Calculated properties

Formula, Space group, System, Functional, Remark, Result
oxygen vacancy in amorphous In–Ga–Zn–O (In:Ga:Zn = 1:3:6), -, realization no. 4 of the 154-atom cell, DD-PBE0 + transition-state theory with r²SCAN prefactors, a learned potential made the glass; not checked against measurements; corrected for the glass's own relaxation, "base-10 logarithm of the defect diffusivity in cm²/s at 100 °C, Fermi energy at the conduction band edge, with trapping at charge 0 -30.2; base-10 logarithm of the defect diffusivity in cm²/s at 200 °C, Fermi energy at the conduction band edge, with trapping at charge 0 -24.0; base-10 logarithm of the defect diffusivity in cm²/s at 300 °C, Fermi energy at the conduction band edge, with trapping at charge 0 -19.9; base-10 logarithm of the defect diffusivity in cm²/s at 400 °C, Fermi energy at the conduction band edge, with trapping at charge 0 -16.9"
substitutional Cl at the O site in a-InGaZnO with In:Ga:Zn = 1:1:4, -, "O site, originally CN = 3 with r(O–Ga) = 1.85, 1.85 Å and r(O–Zn) = 1.92 Å, E_C − E_F = 0, w.r.t. ½Cl2 and ½O2", DD-PBE0, a learned potential made the glass; not checked against measurements; one site in one model, "defect formation energy, q = +1 2.81 eV"
diamond cubic Si, Fd-3m, "Ge on Si's site next to interstitial Fe, charge +1, spin 3/2, about Cs symmetry, nucleus: Ge with 4 Si at 2.39 to 2.43 Å and 1 Fe at 2.83 Å, part of the defect, 2.83 Å from the atom with the most spin", HSE, -, atomic spin population (Voronoi partitioning) -0.018 electrons; integrated s spin density inside the atomic PAW sphere 0.001 electrons; p-orbital spin population in the atom's PAW sphere -0.013 electrons; atomic d spin population ρ_d (PAW sphere) 0.003 electrons
bare Ta(110) substrate, -, "ordered monolayer of the phosphonic acid C4H11O3P (R-PO(OH)2 → RPO3H* + ½ H2, R = butyl), 3.72 molecules per square nanometre, with 2 in the computational cell", BEEF-vdW on rev-vdW-DF2 geometries, this kind of calculation missed its lab check; such changes were mostly too negative, work-function modification Δϕ due to the coating -2.33 eV
a-InGaZnO4 at a low density of 5.53 g/cm³, -, "O atom (bonded to 1 In and 2 Ga; 2.81 Å from the defect) at interstitial H (charge +1; as a hydroxyl; nearest metals Ga at 2.4 Å, In at 2.7 Å, Ga at 2.8 Å, Zn at 2.9 Å and Ga at 2.9 Å)", LAK on r²SCAN geometries, such values missed their lab check; a learned potential made the glass, ¹⁷O quadrupolar coupling constant C_Q 3.58 MHz
CH3NC(CH3)NCH2O* + O* -> CH3NC(CH3)NCHO* + OH* on Cu (111), -, -, rev-vdW-DF2, not checked against measurements, Δ_rE for separately adsorbed species -0.91 eV
adsorbed Co(CH2CHCH2)(CO)3 on Co/Si-terminated CoSi2(110), -, -, rev-vdW-DF2, this method missed its lab check on binding energies, "ΔG_ads (harmonic approximation, 200 °C, 10 Pa) 0.78 eV; ΔG_ads (harmonic approximation, 300 °C, 10 Pa) 1.04 eV; ΔG_ads (harmonic approximation, 400 °C, 10 Pa) 1.30 eV"
zinc(II) oxide (ZnO), -, "interstitial Co (Co_i) diffusion, path: the lowest for long-range travel within one plane, charge +2", r²SCAN, a rival form or path lies close; the supercell may bias an open shell's anisotropy; a doubtful electronic state; not checked against measurements, "biaxial strain sensitivity of the activation energy for migration, (001) plane, tension positive -12 meV/%; minimum strain derivative of the migration barrier over orientations, uniaxial stress along [100] (tensile strain positive) -14 meV/%; maximum strain derivative of the migration barrier over orientations, uniaxial stress along [100] (tensile strain positive) 10 meV/%"
clean ruthenium (0001) surface, -, "HfCl4 adsorbed on a full inhibitor layer of ethanol (bound by EtOH → C2H5O* + ½ H2; 5.7 per nm²), less one molecule per cell,, 1.57 nm² surface unit cell", transition-state theory on r²SCAN+rVV10, "not checked against measurements; the inhibitors move aside, over an unknown barrier; with estimated vibrations", activation energy for molecular desorption from the Arrhenius equation at 250 °C 2.66 eV; base-10 logarithm of the Arrhenius A factor for non-dissociative desorption in s⁻¹ at 250 °C 17.6; log10 of the rate coefficient for molecular desorption in s⁻¹ at 150 °C -14.1; log10 of the rate coefficient for molecular desorption in s⁻¹ at 250 °C -8.0; log10 of the rate coefficient for molecular desorption in s⁻¹ at 350 °C -3.9
monoclinic (P21/c) Hf0.5Zr0.5O2 with Ce on 12.5% of the cation sites, -, "stress-free, one quasi-random Hf14Zr14Ce4O64 cell", GGA-PBEsol, not checked against measurements, calculated electronic band gap (counting any defect levels) 2.12 eV
titanium aluminide (TiAl), "P4/mmm, no. 123", "H in an interstitial position (H_i), lowest-energy site, H coordinated by 2 Al and 4 Ti, relative to gas-phase H2", r²SCAN+rVV10 on rescaled r²SCAN geometries, "not checked against measurements; run without spin, though r2SCAN would give the crystal moments", dissolution energy neglecting zero-point vibrations -0.16 eV; solution energy including r2SCAN zero-point energy -0.12 eV
adsorbed RhF splitting into Rh* and F* on Si-terminated MnP-type RhSi(011) (cell axes ordered b < a < c), -, -, harmonic transition-state theory on rev-vdW-DF2, this method missed its lab check on barriers; a bond is so stretched that an adsorbate may be little more than its pieces, log₁₀ of the forward rate constant k_f (s⁻¹) at 200 °C 10.0; log₁₀ of the forward rate constant k_f (s⁻¹) at 300 °C 10.4; log₁₀ of the forward rate constant k_f (s⁻¹) at 400 °C 10.7
Fe-doped antipolar orthorhombic Pbca Hf0.5Zr0.5O2 with 12.5% Fe on the cation sites and 3.12% charge-compensating O vacancies on the O sites, -, "stress-free, Hf14Zr14Fe4O62 SQS supercell, one configuration", r²SCAN+rVV10, -, average Bader charge per Fe atom 1.86 e; average Bader charge per Hf atom 2.72 e; average Bader charge per Zr atom 2.69 e; average Bader charge per O atom -1.34 e
niobium disilicide (NbSi2), "P6_222, no. 180", Ni substituting for Si (NiSi), r²SCAN, not checked against measurements, "defect formation energy relative to the lowest-energy Ni site at the Nb-rich limit where a native defect becomes spontaneous 0.00 eV; defect formation energy relative to the lowest-energy Ni site at the Si-rich limit where a native defect becomes spontaneous 3.18 eV; formation energy relative to the most stable Ni site, at the midpoint of the chemical potential range 0.00 eV"
MgF2(110), -, "reaction Mg* + 2 F* + SiH4(g) → Mg vacancy + MgHF(g) + SiH3F(g) at a top Mg atom (originally bonded to 5 F), 1.58 nm² cell", rev-vdW-DF2//r²SCAN+rVV10, r2SCAN+rVV10 missed its lab check on which materials etch, "overall reaction energy, normalized per atom removed 5.92 eV"
aqueous-phase ligand exchange equilibrium [In(H2O)6]³⁺ + NH2OH ⇄ [In(NH2OH)(H2O)5]³⁺ + H2O, -, "ligand, in any protonation state: hydroxylamine", LC-ωPBE-D3(BJ)/SMD//B3LYP-D4 with no outer waters, the same calculation in ωB97M-V/SMD missed its lab check; the method's mean absolute error on like measurements is 8.8 log units, log K for binding at 25 °C 4.1